formula, symmetry, case, theory, remark, result
"hydroxylated α-cristobalite SiO2(101) (single silanols, 4.9 OH/nm²)", -, "band of the O-H stretch of hydrogen-bonded OH bonded to Hf and Si (one mode per cell) at the reacting site before the step O-HfBr3* + H2S → O-HfBr2(SH)* + HBr (earlier: HfBr4 binds at O-H and loses Br as HBr), 1.6 nm² per periodic cell", HSE06-D3(BJ), -, average length of the stretching bonds 0.972 Å
dissociation of adsorbed SiCl into adsorbed Cl and Si on the Co/Si-terminated CoSi2(110) surface, -, -, harmonic transition-state theory on RPBE//rev-vdW-DF2, -, "log₁₀ of the forward rate constant kf (s⁻¹) at 200 °C 0.0; log₁₀ of the forward rate constant kf (s⁻¹) at 300 °C 2.2; log₁₀ of the forward rate constant kf (s⁻¹) at 400 °C 3.8; log10 of the site-normalized backward rate constant in s⁻¹ at unit coverages, 300 °C 7.8"
three-layer MoSe2/WSe2/MoSe2 van der Waals heterostructure with the bottom-to-top stacking sequence AbA BaB AbA, -, "atomic planes listed from the bottom, A/B/C for anions, layers strained to share one in-plane unit cell", rev-vdW-DF2, not checked against measurements; sensitive to the choice of valence shells, Eb per interface 22.95 meV Å⁻²
P substituting for Ir at the coincidence interface of IrAl(110) with Ta-terminated WC-type TaN(0001), -, "one solute atom per 1.14 nm², matched at 9:16 surface cells, rotated by 5.9°, TaN strained by -0.4% and -4.2%", RPBE, "not checked against measurements; an idealized interface, with no sites tried inside the TaN", impurity segregation energy at the most favourable site with respect to a substitutional lattice site in bulk IrAl (negative = exothermic) -1.88 eV
amorphous InGaZnO_x (In/Ga/Zn molar ratio 1/2/1), -, "O atom (bonded to 2 In and 2 Ga; 3.50 Å from the defect) at an O vacancy holding two H (charge 0; as two H on metals; the missing O was bonded to 2 In, 1 Ga and 1 Zn; nearest metals Zn at 2.1 Å, In at 2.2 Å, Ga at 2.3 Å, In at 2.4 Å and In at 3.3 Å)", r2SCAN, not checked against measurements; a learned potential made the glass; with the core hole its sign may differ, "O 1s binding energy shift in the initial-state approximation, relative to the O mean in the pristine film 0.17 eV; initial-state ΔBE(O 1s) vs. the same atom without the defect 0.05 eV"
gallium(III) nitride, -, "complex formed by a Mn atom occupying a Ga lattice site and a Ga-site vacancy, charge +1, spin 2, about C1 symmetry, nucleus: Ga with 4 N at 1.93 to 1.95 Å, 5.17 Å from the atom with the most spin", DD-PBE0 on HSE06 geometries, a state with opposed spins is lower; the ground state is unsure; the isotropic part lacks core polarization, isotropic hyperfine parameter a(⁶⁹Ga) -23.5 MHz; dipolar hyperfine coupling T(⁶⁹Ga) (A∥ = A_iso + 2T) -0.32 MHz
amorphous indium-gallium oxide (1:2 In:Ga), -, "Ga atom (bonded to 5 O at 1.83 to 1.99 Å), sample 4, generated by quenching, no defect introduced", LAK on r2SCAN geometries, such values missed their lab check; a learned potential made the glass, ⁷¹Ga quadrupole coupling constant (C_Q) -18.2 MHz
shorted capacitor with a tetragonal PbTiO3 (001) ferroelectric layer (P4mm) on SrRuO3(001) with SrO termination and under Au(001), -, "17-cation-plane film with TiO2 terminations, cubic-perovskite SrRuO3 and fcc Au matched to the film in-plane lattice, sharp interfaces, single domain, P pointing toward the bottom interface", r2SCAN+rVV10, not checked against measurements, mean cation–anion relative polar displacement along the plane normal in the bulk 0.41 Å
interstitial H in amorphous Ga-Zn oxide (Ga:Zn = 5:1), -, mean over 3 sites with 1 Ga around the site, HSE06, a learned potential made the glass; not checked against measurements, "lowest elementary-step barrier for H leaving a metal to become a hydroxyl, charge -1 1.44 eV"
cubic niobium metal, "Im-3m, no. 229", "unsupported 1.17-nm-thick nanosheet with (110) faces, made, 5-atomic-layer slab, ordered F adsorption on the top side at a coverage of 6.4 × 10¹⁴ atoms/cm²", r2SCAN, not checked against measurements, "E_ads per F atom (vs. ½ F2, negative = exothermic, ZPE excluded) -4.93 eV"
bare Co(0001) surface, -, "ordered monolayer of the phosphonic acid C10H6F17O3P (R-PO(OH)2 → RPO3H* + ½ H2, R = 1H,1H,2H,2H-perfluorodecyl), 3.81 × 10¹⁴ molecules/cm², 2 per cell", BEEF-vdW on rev-vdW-DF2 geometries, not checked against measurements, Φ_bare 5.14 eV
ferroelectric orthorhombic hafnium dioxide, -, "complex formed by a Zr atom occupying a Hf lattice site and an O-site vacancy, charge -1, spin 1/2, on the O site with 4 Hf at a mean 2.18 Å, about C1 symmetry, nucleus: Hf with 6 O at 2.04 to 2.22 Å, 3.36 Å from the atom with the most spin", DD-PBE0 on HSE06 geometries, the electron may be partly the host's own, spin density integrated over the atom's Voronoi cell 0.116 electrons
"ZnO(0001) (wurtzite, hydroxylated, 5.6 bridging OH/nm²)", -, "surface O atom (bonded to 2 Zn, and to Sn of the adsorbate; 0.2 Å above the adsorbate-free surface's top heavy atom) beside the adsorbed product of the step O-Sn(OMe)3* + H2O → O-Sn(OH)(OMe)2* + MeOH (earlier: Sn(OMe)4 monomer binds at O-H and loses OMe as MeOH), coverage 0.92 × 10¹⁴ cm⁻²", PBEsol ΔSCF on r2SCAN+rVV10 geometries, "its lab check passed, but had no case like this; the slab has an unscreened polarization field; the slab's own field lowers the top's lines by roughly 0.2 eV against the substrate's; the product may have lower forms", "O 1s core-level binding energy (CLBE, from the surface's pre-adsorption vacuum level, aligned to one measured peak) 532.96 eV; XPS chemical shift of O 1s from the substrate component -0.57 eV"
reaction Al(CH3)2ClI(a) + Cu(a) → Al(CH3)ClI(a) + Cu(CH3)(a) on Al/Cu-terminated (101) θ-CuAl2, -, -, RPBE//rev-vdW-DF2, this method puts whole depositions too far uphill, "reaction energy relative to isolated adsorbed species, without coadsorbate interactions 0.10 eV"
indium(III) phosphide, -, "complex formed by a N atom occupying a P lattice site and an O atom occupying a P lattice site, charge -1, C1 but nearly Cs symmetry, local vibrational mode: the highest of 5, mainly a stretch of In-N", r2SCAN, -, ν_harm(¹⁵N) − ν_harm(¹⁴N) for isotopic substitution of the defect N -15.4 1/cm
cubic Al1 Sc1, "Pm-3m, no. 221", "vacancy-mediated Ca diffusion, replacing scandium, with a scandium-site vacancy as its partner", r2SCAN, "this method missed its lab check; the whole cell distorts, so it may depend on the cell's size; an upper bound", extrinsic diffusion activation energy (fixed vacancy concentration) 1.65 eV
reaction Rh(cyclo[CH2CHCHCHCHCH])(EtCp)* → Rh(EtCp)* + cyclo[CH2CHCHCHCHCH]* on Rh(100), -, -, harmonic transition-state theory on r2SCAN+rVV10//rev-vdW-DF2, "the same calculation in rev-vdW-DF2 missed its lab check on barriers; the barrier may be far too high, as the path may not begin at the reactant's lowest pose", "log10 of the site-normalized backward rate constant in s⁻¹ at unit coverages, 300 °C 7.3"
reaction Ni(CO)4* → Ni(CO)3* + CO* on Ni-terminated δ-Ni2Si(100) (axes b < a < c) precovered with 2.9 N(CH3)2 per nm², -, slab cell with a surface area of 1.05 nm², r2SCAN+rVV10//rev-vdW-DF2, "the same calculation in rev-vdW-DF2 missed its lab check on clean surfaces' barriers; may include the slab's own magnetism; the layer rearranges into a higher form than its reference, and a lower one may exist; an adsorbed state may be short-lived; it may split as it lands; the saddle is mainly another motion than the bond's breaking", activation energy (Ea) relative to the adsorbed reactant state 0.02 eV
an O vacancy in a stack of amorphous Al2O3 between TiN(001) electrodes, -, "3.5 Å from the electrode's outer plane at interface 2, in the amorphous Al2O3, at a site bonded to 3 Al, 8.6×10¹³ per cm²", r2SCAN, one site in one model; not checked against measurements, "electrode scavenging energy for this O, substituting an interior N that is pushed to or towards the interface, negative if favorable 6.01 eV"
"H2PO4⁻-mediated cleavage of the Si–O bond of Si(OH)2-O in cyclic Si(OH)2O(SiH2O), a molecular model of strained SiO2, in water", -, "3 additional explicit water molecules, 1 M etchant, associative mechanism", LC-ωPBE-D3(BJ)/SMD//B3LYP-D4, this method missed its lab check; the change with temperature is unreliable, log10 of the reaction rate per bond in 1/s from the Eyring equation at 80 °C with 1 M etchant 10.6; log10 of the reaction rate per bond in 1/s from the Eyring equation at 160 °C with 1 M etchant 9.3
amorphous indium-zinc oxide (1:3 In:Zn), -, "O atom (bonded to 4 Zn; 3.24 Å from the defect) at an O vacancy with one H 2.4 Å away (charge -1; as H on metal; the missing O was bonded to 1 In and 3 Zn; the metals nearest to the vacant site are In at 1.7 Å, Zn at 1.8 Å, Zn at 2.0 Å, Zn at 2.3 Å and In at 3.3 Å)", HSE06 on r2SCAN geometries, "such values missed their lab check; a learned potential made the glass; it may ionize in a larger cell; metals trap two of the electrons, and in HSE06 such forms are almost never as stable as charge +1", C_Q (e²qQ/h) of ¹⁷O 2.16 MHz
orthorhombic Ca1 Cu1 Sn1, "Imm2, no. 44", "r2SCAN-relaxed structure, a < c < b", PBEsol + Boltzmann transport with a constant mean free path, the same calculation in r2SCAN missed its lab check; so anisotropic that a polycrystal's value can lie far from the mean, "295 K Hall concentration (unsigned, from the mean Hall coefficient) 1.35 ×10²² cm⁻³; Hall-effect mobility at 295 K per nm of carrier mean free path 1.73 cm²/(V s)"
"titanium-doped Hf0.5Zr0.5O2 in the polar Pca2_1 phase, Ti on 12.5% of cation sites", -, "(111) thin film under +2% biaxial strain, one quasirandom Hf14Zr14Ti4O64 supercell", r2SCAN+rVV10, -, mass per unit volume 7.659 g/cm3; effective polar phonon frequency 243 1/cm
gaseous Ti(CF3)4, -, name: tetrakis(trifluoromethyl)titanium, binary-encounter-Bethe (BEB) theory on Hartree-Fock orbitals with an ωB97M-V threshold, not checked against measurements; its ionization threshold is unsure, total EI cross section (12 eV) 0.0213 Å²; total EI cross section (15 eV) 0.297 Å²; total EI cross section (20 eV) 1.31 Å²; total EI cross section (30 eV) 6.31 Å²; total EI cross section (50 eV) 13.1 Å²; total EI cross section (70 eV) 16.4 Å²
ordered Hf0.5Zr0.5O2, "Pc, no. 7", "complex formed by an Al atom occupying a Zr lattice site and a Ga atom occupying a Hf lattice site, polar orthorhombic phase, Hf and Zr in alternate (001) planes, charge -1, spin 1/2, about C1 symmetry, nucleus: Hf with 7 O at 2.02 to 2.27 Å, 3.23 Å from the atom with the most spin", DD-PBE0 on HSE06 geometries, this charge is never the stable one, spin density integrated over the atom's Voronoi cell -0.002 electrons
reaction Al(N(CH3)2)3* → Al(N(CH3)2)2* + N(CH3)2* on Al/Ni-terminated NiAl(110) precovered with 2.4 dmap per nm², -, "1.64 nm² cell, dmap: 1-dimethylamino-2-propoxide", harmonic transition-state theory on RPBE//rev-vdW-DF2, "the layer has a lower arrangement that the search missed; the surface itself rearranges; the layer rearranges into a higher form than its reference, and a lower one may exist; any barrier to entering the layer is left out; may be too fast, as any rise to the separated fragments isn't counted", decadic logarithm of the reactive sticking coefficient at 300 °C in the absence of blocking by the layer -27.8
"AlN(10-10), with one OH on each top Al and one H on each top N", -, "Cl atom (bonded to Al; accepting an H bond from O; one of 3 alike) of intact adsorbed AlCl3, coverage 1.08 per nm²", r2SCAN ΔSCF on r2SCAN+rVV10 geometries, "its lab check passed, but had no case like this; the surface is metastable, as it has a lower form; a bond of the surface opens", "Cl 2p3/2 core-level binding energy (CLBE, from the surface's pre-adsorption vacuum level, aligned to one measured peak) 203.59 eV"
wet-etch step in which aqueous HF2⁻ with NH4⁺ cleaves the Ge-Ge bond of Ge(OH)3-GeH3 (cluster model of Ge), -, "with 3 extra water molecules treated explicitly, 1 mol L⁻¹ preassembled etchant, via an associative pathway", ωB97M-V/SMD//B3LYP-D4, this method missed its lab check, "relative Gibbs energy of the pre-reactive complex (25 °C, separated reactants as zero) 31.9 kJ/mol; ΔG‡(TS1) vs. separated reactants (Ge–F formation + H transfer, 25 °C) 50.7 kJ/mol; free energy of intermediate 1 (adduct) at 25 °C with respect to the separated reactants 32.7 kJ/mol; Gibbs free energy ΔG at 25 °C of the second transition state, in which the Ge–Ge bond breaks, referenced to infinitely separated reactants 146.3 kJ/mol; ΔG(IM2) relative to isolated reactants (bond cleaved, new group on central atom, T = 25 °C) 140.4 kJ/mol; ΔG(TS3, H transfer) vs. separated reactants at 25 °C 148.1 kJ/mol"
gaseous PMe2(NiPr2), -, name: (diisopropylamino)dimethylphosphine, binary-encounter-Bethe (BEB) theory on Hartree-Fock orbitals with an ωB97M-V threshold, not checked against measurements, position of the maximum in the electron ionisation cross-section 74 eV
hexagonal tungsten monocarbide, "P-6m2, no. 187", "interstitial Cl (Cl_i) diffusion, Cl on the C site with that atom kicked out in the ground state, at the highest saddle point for 3D diffusion, where Cl has 4 C and 4 W neighbors", r2SCAN, -, Bader charge on Cl -0.66 e; Cl Bader volume 10.5 Å³
amorphous InGaZnO4 of low density (5.53 g/cm³), -, "Zn atom (with a share of the trapped electrons; neighbours O at 1.98 and 1.98 Å; H at 1.94 Å; nearest metal Ga at 2.49 Å; 1.23 Å from the defect) at an O vacancy holding one H (charge -1; as H on metal; the missing O was bonded to 1 Ga and 2 Zn; nearest metals Zn at 1.2 Å, Zn at 1.8 Å, Ga at 1.9 Å, Zn at 3.3 Å and Ga at 3.8 Å)", LAK on r2SCAN geometries, "such values missed their lab check; a learned potential made the glass; it may ionize in a larger cell; metals trap two of the electrons, and in HSE06 such forms are almost never as stable as charge +1", ⁶⁷Zn C_Q 18.9 MHz; asymmetry parameter η of the electric field gradient tensor 0.06
TaN(001)/a-Al2O3/TaN(001) stack with 4.8 extra O atoms per nm², -, Al atom (bonded to 1 F at 1.71 Å and 3 O at 1.75 to 1.79 Å; bonded to the added F; 3.5 Å into the amorphous Al2O3 from the electrode's outer plane) at interstitial F (2.0 Å into the amorphous Al2O3 from the electrode's outer plane) in a stack, r2SCAN, "one small model of the interface; the stack has a lower, rebuilt form", Bader partial charge q of aluminum (ground state) 2.59 e; occupancy gain of the atom carrying the core hole (states within about ±1 eV of EF) 0.01